Computed values

According to r²SCAN+rVV10, Co₃In₃P₄ [Pmn2₁] (remark: the magnetic order is undecided) has a net magnetic moment μ of 0.0 Bohr magnetons per atom.
According to r2SCAN meta-GGA, Ag2HfIrO5 [Pm] has a theoretical density of 9.26 g/cm³, an E_compound − E_competing phases of 65 meV per atom, an E_coh of 5.28 eV per atom and a DOS at the Fermi level of 0.16 per eV per atom.